DFT results

We ran HSE06 on interstitial P in 3C-SiC (F-43m) (charge +1) (remark: from a small supercell, whose images affect the defect strongly) and found that its distance between P and its 4th closest Si neighbour is 2.31 angstrom and its bond-stretching force constant k between P and its 4th closest Si atom is 6.0 eV/Å².